Simulation summary

compound & space group & system & functional & result & expt. \\
\hline
HfZrSiGeTe8 & - & sheet, +2% uniaxial strain along a shortest lattice vector & DFT (PBE) & a-axis length 4.086 angstrom; unit-cell parameter b 11.01 angstrom; average nearest-neighbour interatomic distance 2.732 angstrom; thickness between the outermost atoms 7.366 angstrom; minimum first-shell coordination distance d$_{min}$ of Te 2.639 angstrom; d$_{max}$ from Te to its first coordination shell 3.019 angstrom & - \\
W$_{2}$MnNaO$_{8}$ & P2/c & - & PBE+U & a-axis length 10.03 angstrom; unit-cell parameter b 5.898 angstrom; length of lattice vector c 5.053 angstrom; ∠(a, c) of the conventional cell 92.00 degrees & - \\
W$_{4}$S$_{7}$Se & P3m1 & +2.4% biaxial strain in the (0001) plane, other dimensions held & DFT-LDA & computed band gap 0.41 eV & - \\
MoWS$_{4}$ & P$\bar{3}$m1 & - & optB86b-vdW & formation energy -1.02 eV per atom & - \\
Ru$_{5}$Hf$_{2}$N$_{7}$ & C2/m & - & DFT (PBE) & crystallographic density D$_{x}$ 11.02 g/cc; average nearest-neighbour interatomic distance 2.120 angstrom; a-axis length 9.521 angstrom; unit-cell parameter b 3.207 angstrom; length of lattice vector c 9.549 angstrom; ∠(a, c) of the conventional cell 96.84 degrees & - \\
diopside (calcium magnesium metasilicate) & C2/c & - & HSE06@PBE & computed smallest valence-to-conduction band gap at the same k-point 7.253 eV & - \\
Li₄CoAuIn₂ & R3m & - & MACE-MPA-0 (machine-learned potential) & lowest zone-center optical phonon frequency (negative if imaginary) 57.52 cm^-1 & - \\
Nb$_{2}$MgLi$_{2}$O$_{7}$ & I4/mmm & - & DFT (PBEsol) & volume 11.4 Å³ per atom & - \\
orthorhombic lanthanum tantalate & - & - & DFT (r2SCAN) & computed smallest valence-to-conduction band gap at the same k-point 4.038 eV & - \\
CaCoNiP2 & I-4m2 & - & DFT (r2SCAN) & computed band gap 0.00 eV & - \\
MgHgO2 & P3m1 & - & MACE-MPA-0 (machine-learned potential) & volume 15.0 Å³ per atom & - \\
bct tin & I4/mmm & - & DFT (PBEsol) & elastic constant C$_{13}$ 52.53 GPa; elastic constant C$_{33}$ 76.81 GPa; elastic constant C$_{44}$ 14.16 GPa; ν$_{H}$ 0.391; isotropic aggregate V$_{P}$ 3.127 km/s; polycrystalline shear wave velocity 1.321 km/s & Sn (I41/amd): Poisson's ratio = 0.33 (293 K, annealed), longitudinal speed of sound = 3380 m/s (293 K), transverse speed of sound = 1.7 km/s (approximate) \\